Simulation summary

Formula	Symmetry	System	Functional	Result
Ag2Cu2Al	#107	-1.6% biaxial strain in the (001) plane	GGA-PBEsol	lattice strain perpendicular to the (001) planes 2.902 %
SiGe	P-6m2	+1% uniaxial strain along [11-20]	Tersoff (force field)	elastic strain energy 0.964 meV/atom; longitudinal stress in uniaxial tension (+) or compression (−) 1.455 GPa